Relaxed structures from a DFT study of interstitial Be at the P core of the 90° Shockley partial in InP (F-43m)

They can include metastable forms and reference structures, such as a clean host or a free molecule. Learned potentials proposed many of the starting structures, and made any amorphous part.

The defect in the dipole's cell (BeIn288P288), relaxed in r2SCAN:
577
Lattice="20.4103 -20.5032 0.021 22.9027 20.5032 -0.0398 0 0 16.707" pbc="T T T"
P 21.223 -17.524 0.017
In 23.62 -16.664 0.018
P 16.286 -14.087 0.019
In 18.707 -13.235 0.017
P 11.419 -10.678 0.032
P 18.673 -10.676 0.009
In 21.088 -9.824 0.005
P 21.128 -7.264 0.001
In 30.645 -6.504 0.01
In 8.954 -6.37 0.022
P 37.697 -3.915 -0.009
P 8.856 -3.815 0.022
In 3.973 -2.98 0.016
In 1.134 0.427 0.016
In 8.194 0.405 0.039
P 36.888 2.948 0.002
In 17.377 3.908 -0.01
In 39.308 3.86 -0.01
P 31.889 6.347 0.033
P 24.601 6.418 -0.011
P 17.442 6.452 -0.002
In 34.314 7.24 0.007
In 19.833 7.288 -0.011
In 27.022 7.26 -0.004
P 19.843 9.839 -0.003
P 27.056 9.821 -0.005
In 15.037 10.647 0.024
In 22.239 10.696 -0.011
In 29.475 10.681 0.01
P 29.443 13.243 -0.009
P 22.187 13.253 -0.011
In 17.387 14.037 -0.01
In 24.592 14.104 -0.016
P 24.463 16.66 -0.028
In 19.649 17.503 -0.026
P 3.554 -0.442 0.077
In 31.875 3.765 0.088
P 14.996 13.201 0.073
In 33.023 -3.167 0.166
In 14.542 0.599 0.194
P 33.002 -0.617 0.378
Be 34.718 -0.518 1.343
In 12.056 0.599 1.466
P 12.752 -3.722 1.932
In 12.671 -6.299 2.034
P 22.933 -0.429 2.048
In 25.376 0.44 1.973
P 11.429 3.042 2.015
In 6.763 3.897 2.036
In 13.79 3.946 2.044
In 9.072 7.286 2.028
P 17.631 -17.505 2.111
In 20.045 -16.649 2.109
P 19.918 -14.095 2.102
P 27.09 -14.059 2.067
In 15.033 -13.272 2.111
In 22.324 -13.244 2.096
P 15.034 -10.692 2.101
P 22.28 -10.688 2.091
P 29.456 -10.674 2.071
In 31.868 -9.886 2.081
In 10.216 -9.768 2.122
In 17.461 -9.825 2.1
In 24.679 -9.829 2.088
P 17.511 -7.259 2.101
P 24.7 -7.275 2.084
P 31.856 -7.344 2.079
P 10.232 -7.182 2.108
In 19.936 -6.404 2.091
In 27.097 -6.435 2.08
P 27.178 -3.879 2.073
P 5.229 -3.818 2.115
P 20.087 -3.844 2.092
In 29.568 -3.052 2.085
In 36.598 -3.125 2.13
In 22.51 -2.969 2.071
In 7.652 -2.916 2.147
In 15.275 -2.927 2.058
P 36.542 -0.564 2.072
P 29.826 -0.494 2.058
P 15.901 -0.441 2.113
In 4.801 0.431 2.141
In 18.27 0.43 2.099
In 40.888 0.451 2.065
P 4.4 2.977 2.08
P 18.507 2.987 2.076
P 25.71 2.986 2.053
In 35.579 3.687 2.113
In 28.168 3.809 2.06
In 20.899 3.857 2.075
P 35.513 6.293 2.085
P 21.006 6.414 2.078
P 28.247 6.38 2.075
P 13.843 6.481 2.076
In 30.679 7.231 2.124
In 16.245 7.275 2.086
In 23.406 7.281 2.078
P 16.244 9.823 2.103
P 23.438 9.84 2.08
P 30.708 9.813 2.096
In 18.637 10.669 2.086
In 25.849 10.698 2.08
P 18.587 13.222 2.087
P 25.815 13.258 2.076
In 20.974 14.092 2.079
In 28.232 14.126 2.082
P 20.842 16.649 2.069
In 23.234 17.511 2.061
P 22.877 20.059 2.061
In 34.221 -6.449 2.194
P 33.039 2.846 2.227
P 34.176 -3.879 2.307
P 7.252 -0.377 2.258
In 32.12 0.447 2.601
P 12.321 -0.42 3.853
P 30.645 -4.067 4.137
In 11.644 -2.884 4.09
In 28.713 0.441 4.112
P 14.925 2.975 4.116
P 7.881 3.105 4.146
In 10.271 3.941 4.113
In 24.503 3.857 4.144
P 10.262 6.484 4.118
P 21.236 -17.518 4.198
In 23.637 -16.661 4.193
P 16.296 -14.081 4.196
P 23.513 -14.106 4.185
In 25.908 -13.252 4.173
In 18.716 -13.233 4.189
P 11.422 -10.687 4.2
P 18.679 -10.678 4.184
P 25.856 -10.699 4.172
In 28.253 -9.873 4.162
In 13.833 -9.77 4.179
In 21.092 -9.827 4.179
P 21.129 -7.271 4.176
P 28.246 -7.33 4.164
P 13.858 -7.186 4.155
In 30.657 -6.591 4.17
In 16.306 -6.365 4.185
In 23.531 -6.406 4.17
In 9.032 -6.239 4.199
P 23.657 -3.851 4.166
P 37.74 -3.922 4.234
P 16.424 -3.802 4.189
P 9.069 -3.634 4.205
In 3.948 -2.991 4.193
In 18.888 -2.963 4.173
In 26.058 -2.995 4.163
P 3.56 -0.447 4.185
P 19.348 -0.431 4.227
P 26.353 -0.444 4.151
P 39.771 -0.424 4.181
In 1.16 0.436 4.171
In 14.715 0.402 4.19
In 21.774 0.44 4.163
In 37.382 0.502 4.224
P 29.352 2.941 4.183
P 22.085 2.99 4.157
P 36.902 3.004 4.203
In 17.311 3.837 4.156
In 39.334 3.872 4.164
P 31.882 6.339 4.235
P 17.409 6.397 4.17
P 24.616 6.419 4.157
In 34.314 7.229 4.173
In 12.658 7.294 4.163
In 19.804 7.254 4.165
In 27.035 7.28 4.155
P 12.644 9.834 4.166
P 19.829 9.811 4.17
P 27.081 9.848 4.162
In 15.045 10.645 4.19
In 22.224 10.679 4.168
In 29.504 10.73 4.173
P 15.019 13.192 4.228
P 22.178 13.237 4.166
P 29.512 13.311 4.163
In 17.409 14.032 4.195
In 24.581 14.093 4.163
P 24.446 16.648 4.154
In 19.676 17.522 4.171
In 31.861 3.759 4.316
In 32.927 -3.095 4.424
In 8.37 0.588 4.386
P 32.226 -0.612 5.082
In 10.854 0.59 5.654
P 30.159 -0.637 5.94
P 27.188 -3.898 6.248
In 29.584 -3.134 6.214
P 36.167 -0.494 6.186
P 11.437 3.04 6.176
P 18.483 2.982 6.249
P 25.682 3.009 6.247
In 20.888 3.844 6.241
In 13.826 3.861 6.219
In 28.122 3.869 6.235
P 13.839 6.418 6.232
In 9.071 7.278 6.219
In 23.403 7.269 6.244
P 25.806 13.241 6.248
In 28.221 14.104 6.244
P 22.944 20.072 6.25
P 17.63 -17.507 6.3
In 20.044 -16.649 6.291
P 19.915 -14.094 6.282
P 27.088 -14.065 6.276
In 15.079 -13.215 6.284
In 22.324 -13.245 6.275
P 15.053 -10.651 6.265
P 22.281 -10.687 6.269
P 29.452 -10.677 6.254
In 31.856 -9.873 6.279
In 10.219 -9.769 6.285
In 17.479 -9.811 6.27
In 24.679 -9.828 6.257
P 17.522 -7.253 6.26
P 24.703 -7.274 6.258
P 31.847 -7.331 6.282
P 10.232 -7.183 6.283
In 27.106 -6.452 6.256
In 34.236 -6.509 6.341
In 19.944 -6.403 6.262
In 12.67 -6.3 6.267
P 5.208 -3.847 6.272
P 20.085 -3.848 6.254
P 12.74 -3.717 6.271
In 22.503 -2.977 6.256
In 36.523 -3.045 6.282
In 7.619 -2.923 6.271
In 15.243 -2.91 6.3
P 7.005 -0.435 6.32
P 22.901 -0.437 6.264
In 4.639 0.425 6.31
In 18.111 0.437 6.302
In 25.289 0.472 6.258
In 40.949 0.453 6.253
P 4.389 2.982 6.268
In 6.763 3.887 6.262
In 35.661 3.86 6.31
P 21 6.405 6.251
P 28.23 6.424 6.256
P 35.563 6.415 6.27
In 16.229 7.259 6.257
In 30.665 7.265 6.296
P 16.239 9.811 6.274
P 23.435 9.828 6.253
P 30.703 9.837 6.268
In 18.638 10.646 6.264
In 25.846 10.681 6.251
P 18.604 13.195 6.274
In 20.984 14.088 6.26
P 20.862 16.645 6.258
In 23.25 17.517 6.253
P 34.191 -3.961 6.427
P 15.653 -0.374 6.415
P 33.237 2.948 6.414
In 33.861 0.47 6.769
P 10.584 -0.436 8.028
P 26.604 -0.429 8.241
In 29.081 0.446 8.153
In 37.367 0.395 8.239
In 25.902 -13.2 8.348
P 25.874 -10.651 8.348
In 28.279 -9.821 8.34
P 28.301 -7.266 8.345
P 13.89 -7.229 8.333
In 23.54 -6.399 8.347
P 30.781 -3.871 8.337
P 16.473 -3.841 8.347
P 23.682 -3.838 8.339
In 18.914 -2.983 8.35
In 26.087 -2.961 8.324
In 11.273 -2.904 8.263
P 19.341 -0.448 8.345
P 39.765 -0.449 8.321
In 21.736 0.449 8.334
P 7.939 2.981 8.327
P 22.066 2.995 8.338
P 29.386 2.982 8.294
P 15.004 3.109 8.332
In 10.298 3.894 8.275
In 17.377 3.909 8.341
In 24.481 3.872 8.333
P 10.258 6.442 8.299
P 24.597 6.426 8.343
P 17.441 6.453 8.346
In 12.659 7.249 8.319
In 19.834 7.284 8.344
In 27.017 7.27 8.349
P 12.651 9.792 8.328
P 27.054 9.829 8.347
In 22.241 10.691 8.345
P 22.192 13.247 8.35
P 29.444 13.247 8.342
In 24.597 14.1 8.343
P 24.473 16.655 8.34
In 19.652 17.497 8.341
P 21.237 -17.519 8.381
In 23.631 -16.654 8.375
P 16.286 -14.087 8.376
P 23.519 -14.095 8.364
In 18.707 -13.234 8.371
P 11.416 -10.665 8.383
P 18.675 -10.674 8.363
In 13.842 -9.797 8.36
In 21.09 -9.821 8.357
P 21.131 -7.261 8.354
In 8.954 -6.367 8.374
In 16.328 -6.394 8.353
In 30.702 -6.437 8.361
P 37.702 -3.924 8.361
P 8.857 -3.813 8.374
In 3.982 -2.983 8.377
P 3.578 -0.443 8.447
In 1.168 0.434 8.407
In 8.197 0.406 8.391
P 36.894 2.935 8.373
In 31.865 3.788 8.438
In 39.307 3.859 8.351
P 31.883 6.365 8.382
In 34.307 7.258 8.358
P 19.844 9.835 8.356
In 15.043 10.632 8.367
In 29.474 10.686 8.358
P 15.007 13.182 8.412
In 17.395 14.03 8.35
In 14.542 0.597 8.547
In 33.185 -3.086 8.593
P 33.932 -0.617 9.213
In 12.057 0.597 9.819
P 35.976 -0.622 10.142
P 12.751 -3.718 10.286
P 29.993 -0.497 10.302
In 25.368 0.449 10.333
P 27.087 -14.06 10.422
In 22.325 -13.24 10.45
P 22.285 -10.683 10.443
P 29.448 -10.683 10.424
In 31.859 -9.907 10.43
In 24.684 -9.822 10.439
P 31.842 -7.37 10.43
P 24.713 -7.267 10.433
In 19.937 -6.403 10.443
In 27.113 -6.425 10.426
In 12.671 -6.295 10.388
P 27.211 -3.866 10.409
P 20.087 -3.842 10.445
In 22.509 -2.966 10.422
In 29.606 -3.043 10.411
In 15.273 -2.925 10.414
P 22.929 -0.425 10.404
In 40.862 0.447 10.429
P 4.404 2.976 10.437
P 11.429 3.04 10.367
P 18.504 2.991 10.431
P 25.703 2.994 10.405
In 35.545 3.718 10.442
In 28.157 3.826 10.411
In 6.765 3.897 10.39
In 13.79 3.943 10.397
In 20.896 3.86 10.433
P 35.508 6.316 10.431
P 21.005 6.415 10.436
P 28.242 6.393 10.428
P 13.844 6.477 10.428
In 9.069 7.278 10.38
In 16.247 7.268 10.437
In 23.405 7.282 10.436
P 23.44 9.84 10.437
P 30.706 9.827 10.447
In 18.636 10.668 10.444
In 25.851 10.696 10.438
P 25.82 13.256 10.434
In 20.974 14.087 10.436
In 28.236 14.123 10.438
P 20.842 16.643 10.432
In 23.233 17.51 10.421
P 22.857 20.057 10.424
P 17.638 -17.507 10.466
In 20.048 -16.645 10.466
P 19.918 -14.092 10.456
In 15.031 -13.264 10.462
P 15.035 -10.686 10.454
In 10.215 -9.759 10.475
In 17.462 -9.823 10.453
P 17.512 -7.256 10.454
P 10.232 -7.175 10.462
In 34.223 -6.554 10.549
P 5.237 -3.821 10.473
In 36.514 -3.134 10.458
In 7.658 -2.918 10.504
P 15.898 -0.439 10.47
In 4.82 0.433 10.505
In 18.265 0.434 10.46
In 30.672 7.25 10.472
P 16.245 9.814 10.453
P 18.585 13.222 10.451
P 7.266 -0.378 10.615
P 33.025 2.888 10.57
P 34.169 -4.017 10.705
In 32.298 0.424 10.886
P 12.319 -0.419 12.209
In 11.646 -2.884 12.447
P 39.575 -0.438 12.444
In 28.811 0.423 12.362
In 37.093 0.418 12.412
In 23.639 -16.66 12.547
P 16.278 -14.104 12.544
P 23.51 -14.107 12.538
In 25.904 -13.254 12.527
In 18.7 -13.246 12.54
P 18.675 -10.687 12.535
P 25.85 -10.703 12.525
In 28.246 -9.88 12.517
In 13.835 -9.764 12.532
In 21.088 -9.832 12.53
P 21.131 -7.273 12.525
P 28.237 -7.338 12.516
P 13.859 -7.182 12.509
In 30.649 -6.609 12.522
In 16.308 -6.363 12.538
In 23.534 -6.405 12.517
P 30.622 -4.086 12.48
P 16.426 -3.8 12.543
P 23.668 -3.848 12.508
In 3.95 -2.993 12.548
In 18.89 -2.961 12.527
In 26.07 -2.988 12.493
P 3.561 -0.449 12.536
P 26.426 -0.441 12.467
In 1.162 0.434 12.517
In 14.713 0.404 12.547
In 21.779 0.44 12.523
P 29.352 2.943 12.517
P 14.924 2.977 12.471
P 22.086 2.99 12.513
P 36.857 2.967 12.512
P 7.882 3.102 12.5
In 17.31 3.839 12.513
In 39.297 3.841 12.499
In 10.272 3.937 12.467
In 24.503 3.857 12.502
P 17.407 6.399 12.528
P 24.618 6.419 12.515
P 10.26 6.478 12.47
In 34.312 7.241 12.523
In 12.656 7.286 12.516
In 19.802 7.255 12.522
In 27.037 7.278 12.516
P 12.642 9.825 12.517
P 19.828 9.812 12.528
P 27.084 9.846 12.52
In 22.224 10.678 12.525
In 29.505 10.73 12.532
P 22.179 13.235 12.523
P 29.514 13.31 12.52
In 17.387 14.056 12.543
In 24.582 14.091 12.518
P 24.45 16.645 12.508
In 19.635 17.524 12.506
P 21.239 -17.52 12.55
P 11.422 -10.677 12.554
In 9.034 -6.24 12.556
P 37.688 -3.887 12.574
P 9.072 -3.635 12.562
P 19.351 -0.43 12.584
In 31.836 3.797 12.639
P 31.876 6.369 12.58
In 15.051 10.612 12.552
P 15.024 13.151 12.597
In 8.376 0.587 12.745
In 32.914 -3.146 12.76
P 32.208 -0.654 13.298
In 10.856 0.591 14.014
P 30.177 -0.652 14.246
In 40.864 0.442 14.511
P 11.438 3.041 14.532
P 17.61 -17.514 14.631
In 20.029 -16.658 14.634
P 19.905 -14.102 14.632
P 27.084 -14.071 14.629
In 22.314 -13.252 14.627
In 15.079 -13.216 14.632
P 15.054 -10.652 14.616
P 22.272 -10.694 14.622
P 29.445 -10.688 14.607
In 31.85 -9.886 14.629
In 10.22 -9.772 14.644
In 17.48 -9.812 14.622
In 24.67 -9.834 14.61
P 17.525 -7.254 14.612
P 24.691 -7.28 14.609
P 31.83 -7.348 14.638
P 10.234 -7.185 14.64
In 27.092 -6.457 14.604
In 19.947 -6.403 14.613
In 12.671 -6.301 14.623
P 27.164 -3.902 14.591
P 5.209 -3.849 14.627
P 20.095 -3.848 14.604
P 12.741 -3.717 14.627
In 29.56 -3.146 14.55
In 22.516 -2.977 14.602
In 36.473 -3.03 14.643
In 7.62 -2.924 14.626
P 36.105 -0.471 14.573
P 22.938 -0.439 14.606
In 25.341 0.457 14.585
P 4.389 2.979 14.621
P 18.483 2.983 14.604
P 25.69 3 14.598
In 20.889 3.843 14.597
In 28.131 3.849 14.585
In 6.762 3.883 14.615
In 13.826 3.863 14.575
In 35.655 3.858 14.632
P 13.838 6.419 14.588
P 21 6.404 14.606
P 28.236 6.409 14.612
P 35.565 6.414 14.615
In 9.068 7.27 14.57
In 16.23 7.256 14.619
In 23.404 7.267 14.601
P 16.239 9.807 14.645
P 23.436 9.827 14.609
P 30.704 9.835 14.627
In 18.633 10.656 14.615
In 25.848 10.679 14.608
P 18.592 13.209 14.617
P 25.807 13.239 14.603
In 20.975 14.095 14.606
In 28.222 14.102 14.601
P 20.844 16.653 14.589
In 23.234 17.521 14.59
P 22.884 20.072 14.557
In 34.223 -6.538 14.693
In 15.245 -2.91 14.655
P 7.004 -0.436 14.674
In 4.639 0.422 14.661
In 18.113 0.437 14.658
P 33.218 2.999 14.72
In 30.667 7.262 14.657
P 34.16 -3.996 14.773
P 15.654 -0.373 14.77
In 33.753 0.515 14.926
P 10.581 -0.438 16.386
In 29.123 0.42 16.511
In 11.272 -2.906 16.618
P 26.626 -0.44 16.591
P 39.806 -0.442 16.638
In 37.424 0.43 16.577
P 29.399 2.962 16.648
In 10.298 3.896 16.631
P 23.508 -14.106 16.715
In 25.891 -13.216 16.701
P 25.855 -10.67 16.701
In 28.257 -9.853 16.694
In 13.843 -9.802 16.713
P 28.251 -7.307 16.699
P 13.892 -7.233 16.687
In 16.33 -6.395 16.705
In 23.536 -6.402 16.701
P 30.649 -3.961 16.696
P 16.479 -3.842 16.699
P 23.678 -3.841 16.693
In 18.921 -2.984 16.7
In 26.084 -2.966 16.679
P 19.355 -0.45 16.693
In 21.756 0.442 16.674
P 7.939 2.981 16.681
P 22.072 2.99 16.689
P 15.005 3.11 16.687
In 24.489 3.863 16.685
P 10.258 6.444 16.653
In 12.658 7.254 16.675
P 12.649 9.797 16.684
